rev-vdW-DF2 gives the reaction Ti(NH2)Cp2* → TiCp2(NH)* + H* on N/Ti-terminated TiN(100) (remark: this method puts whole depositions too far uphill) a reaction energy (each species adsorbed separately) of 0.40 eV.
r2SCAN on HSE06 geometries predicts that vanadium at the Si position neighboring Cl at the C position in 4H-silicon carbide (4H polytype, charge +1, spin 3/2, on the quasi-cubic site of C and the quasi-cubic site of Si, about Cs symmetry, nucleus: V with 4 C at 1.98 to 2.43 Å and 1 Cl at 2.35 Å, part of the defect and with the most spin) (remark: not checked against measurements) has a quadrupole coupling eQVzz/h of ⁵¹V of -4.64 MHz.
LDA on r2SCAN+rVV10 geometries predicts that an orthorhombic (Pca2_1) ZrO₂(001) ferroelectric capacitor with Ti-terminated TiN(111) electrodes at zero bias (8 cation planes thick, rock-salt TiN strained to fit the film, abrupt single-domain model, polarization counted from cubic fluorite, with 1/2 N added for each outermost cation at its top interface) (remark: not checked against measurements; a band edge is near the Fermi level in r2SCAN+rVV10, so carriers may spill into the film; electrons in the film probably pin an interface's barrier) has a difference between the polarities in the two interfaces' mean electron barrier (polarized up minus down) of 0.07 eV.
optB88-vdW//rev-vdW-DF2 gives the splitting of surface-bound SiF₂N(CH₃)₂ into surface-bound SiFN(CH₃)₂ and one fluorine adatom on the molybdenum/silicon-terminated (110) face of tetragonal MoSi₂ (remark: not checked against measurements) a reaction energy (each species adsorbed separately) of 0.66 eV.
r2SCAN+rVV10 gives antipolar orthorhombic (Pbca) Hf0.5Zr0.5O2 with Ga on 12.5% of the cation sites and compensating vacancies on 3.12% of the O sites (clamped to the polar phase's (001) plane at -2% biaxial strain, in its own lowest orientation, one quasi-random Hf14Zr14Ga4O62 cell) a volume per cation site of 32.85 Å³ and a mean in-plane stress (positive if tensile) of 0.9 GPa.
transition-state theory on rev-vdW-DF2//r2SCAN+rVV10 gives the etch step (*N)2(*NH)Si(NH2) + HF(g) + HF(g) → (*N)(*NH)SiF(NH2) + *NH + HF(g) (HF breaking the Si-N back bond (to *N), with a second HF as the proton's relay) on β-Si₃N₄(0001) surface with 6.0 NH₂ and 6.0 NH groups per nm² (in-plane supercell area: 1.50 nm2) (remark: r2SCAN+rVV10 missed its lab check on barriers; a higher saddle may lie on the way; the products lie above the transition state; the saddle covers only a later part of the step) a log10 of the rate constant of crossing the barrier in s⁻¹ (from the adsorbed state, 25 °C) of -21.6, a log10 of the rate constant of crossing the barrier in s⁻¹ (from the adsorbed state, 250 °C) of -7.0 and a log10 of the rate constant of crossing the barrier in s⁻¹ (from the adsorbed state, 600 °C) of 0.9.
binary-encounter-Bethe (BEB) theory on G0W0 levels//ωB97X-D3(BJ) gives gaseous Al(OAc)3 (name: tris(acetato)aluminium) (remark: not checked against measurements) an electron energy at the peak of the ionization cross section of 88 eV.
optB88-vdW//rev-vdW-DF2 predicts that the reaction Zr(N(CH3)2)3Cp(g) + 2 SiH3N(CH3)2(g) → ZrSi2(s) + 5 CH3NCH2(g) + 5/2 C2H4(g) + 3 H2(g) (remark: this method missed its lab check, putting depositions too far uphill) has an electronic reaction energy of 6.93 eV, a reaction free energy with each gas at 1 bar (200 °C) of 1.21 eV, a reaction free energy with each gas at 1 bar (300 °C) of 0.15 eV and a reaction free energy with each gas at 1 bar (400 °C) of -0.91 eV.
binary-encounter-Bethe (BEB) theory on G0W0 levels//ωB97X-D3(BJ) predicts that gaseous PbF3 (name: lead trifluoride) (remark: not checked against measurements; too low, as an outer core shell is left out) has an electron-impact ionization rate coefficient (Maxwellian electrons, kT = 2 eV) of 4.1e-17 m³/s, an electron-impact ionization rate coefficient (Maxwellian electrons, kT = 3 eV) of 5.5e-16 m³/s, an electron-impact ionization rate coefficient (Maxwellian electrons, kT = 5 eV) of 5.3e-15 m³/s and an electron-impact ionization rate coefficient (Maxwellian electrons, kT = 10 eV) of 3.6e-14 m³/s.
r2SCAN molecular dynamics predicts that the recoil ejection of ZrF from the surface of fluorinated monoclinic ZrO2(-111), with 18.0 F per nm² (kick along the outward normal to the group ZrF as a whole, which has 3 Zr-O and 4 Zr-F bonds to the surface and whose Zr lies 1.80 Å below the highest atom, 1.33 nm² cell at 0 K, one trajectory after a recoil of 15.45 eV, the departing fragment being the kicked atoms with any ligands that hung on them, less any that have broken away) has a kinetic energy of the departing fragment along the normal (at 10.01 fs) of 14.32 eV, a kinetic energy of the departing fragment along the normal (at 21.14 fs) of 11.96 eV, a kinetic energy of the departing fragment along the normal (at 33.34 fs) of 9.37 eV, a kinetic energy of the departing fragment along the normal (at 46.36 fs) of 6.72 eV, a kinetic energy of the departing fragment along the normal (at 60.92 fs) of 4.80 eV and a kinetic energy of the departing fragment along the normal (at 78.3 fs) of 4.39 eV.
r²SCAN gives the point defect Bi_Pb in orthorhombic lead zirconate (4h lattice site, first shell of 8 O atoms, mean neighbour separation 2.73 Å) (remark: this charge state isn't settled) a distance from the Bi atom to its nearest neighbour, O (charge +3) of 2.25 Å, a displacement of the Bi atom from the lattice site (charge +3) of 0.61 Å, a distance from the Bi atom to its nearest neighbour, O (charge +1) of 2.21 Å, a displacement of the Bi atom from the lattice site (charge +1) of 0.22 Å, a distance from the Bi atom to its nearest neighbour, O (charge -5) of 3.07 Å and a displacement of the Bi atom from the lattice site (charge -5) of 0.98 Å.
optB86b-vdW on r2SCAN geometries gives Ag migration by the vacancy mechanism in Nb [Im-3m] (on Nb's site, paired with a vacancy of Nb) (remark: the same calculation in r2SCAN missed its lab check on differences between solutes) an activation energy of diffusion with equilibrium vacancies of 3.46 eV and an activation energy of diffusion at a fixed vacancy concentration of 0.65 eV.